DFT results

Task: estimate the DFT-PBE result for Na2MoO4 in Cmcm (on the lattice of Na2CrO4).
Answer: orientationally averaged effective hole mass (harmonic average) 1.995 mₑ

Q: What does rev-vdW-DF2 give for ordered W0.25Mo0.75Se0.25Te1.75 in P3m1 (+1.5% biaxial strain in the (0001) plane, other dimensions held) (remark: doubtful: the gap is so narrow that the bands may be inverted)?
A: The orientationally averaged effective hole mass (harmonic average) is 1.174 mₑ.

Q: What does DFT-PBEsol give for Ga2Al3Sb4As in Imm2?
A: The orientationally averaged effective hole mass (harmonic average) is 0.112 mₑ.

Task: estimate the LAK result for ordered InGa0.5Al0.5O3 in Cm (+1% biaxial strain in the (001) plane).
Answer: orientationally averaged effective hole mass (harmonic average) 2.450 mₑ

Task: estimate the DFT-PBE result for kesterite ZnAg2SiSe4 (+2% uniaxial strain along [100]).
Answer: orientationally averaged effective hole mass (harmonic average) 0.283 mₑ, ΔE vs. the undeformed cell 1.055 meV/atom and axial stress under uniaxial loading (tensile positive) 0.701 GPa

Q: What does DFT-r2SCAN give for ordered InP0.75As0.25 in Cm (+1.5% biaxial strain in the (001) plane)?
A: The orientationally averaged effective hole mass (harmonic average) is 0.143 mₑ, the ΔE vs. the undeformed cell is 4.002 meV/atom and the avg. in-plane stress (+ = tension) is 1.612 GPa.

Q: What does DFT-PBEsol give for TiMgO3 in R-3 (on the lattice of MgSnO3) (remark: doubtful)?
A: The orientationally averaged effective hole mass (harmonic average) is 2.101 mₑ.

Task: estimate the DFT-r2SCAN result for ordered KTa0.5Nb0.5O3 in P4mm (+2% biaxial strain in the (001) plane, other dimensions held) (remark: doubtful).
Answer: orientationally averaged effective hole mass (harmonic average) 1.496 mₑ

Q: What does DFT-r2SCAN give for ordered Sn0.5Si0.5O2 in P2 (+2.4% biaxial strain in the (010) plane, other dimensions held)?
A: The orientationally averaged effective hole mass (harmonic average) is 4.237 mₑ.

Q: What does WC give for 4H-SiC in P63mc (+2% biaxial strain in the (0001) plane)?
A: The orientationally averaged effective hole mass (harmonic average) is 0.513 mₑ.
In experiments on unstrained SiC (4H, P63mc), the hole mass is 1 m_e (300 K).

Task: estimate the DFT-PBE result for TiSiC2 in P63mc.
Answer: orientationally averaged effective hole mass (harmonic average) 0.674 mₑ

Q: What does PBE+D3(BJ) give for VCl2 in C2/m (-1% biaxial strain in the (001) plane) (remark: doubtful)?
A: The orientationally averaged effective hole mass (harmonic average) is 2.410 mₑ.

Task: estimate the PBEsol+D3 result for ordered Mg0.25Cd0.25Zn0.5O in Amm2 (+2.4% biaxial strain in the (001) plane).
Answer: orientationally averaged effective hole mass (harmonic average) 0.506 mₑ, ΔE vs. the undeformed cell 8.151 meV/atom and avg. in-plane stress (+ = tension) 4.074 GPa

Q: What does DFT (LDA) give for ordered Ge0.25Sn0.75S1.25Se0.75 in Pm (+1.6% biaxial strain in the (001) plane, other dimensions held) (remark: doubtful: the k-points may have missed a band edge, or a crossing of bands)?
A: The orientationally averaged effective hole mass (harmonic average) is 0.631 mₑ.

Q: What does GFN1-xTB (tight binding) give for HfTi3O8 in Immm?
A: The orientationally averaged effective hole mass (harmonic average) is 0.795 mₑ.

Q: What does rev-vdW-DF2 give for MnI2 in C2/m (+3.6% uniaxial strain along [010]) (remark: doubtful)?
A: The orientationally averaged effective hole mass (harmonic average) is 0.912 mₑ.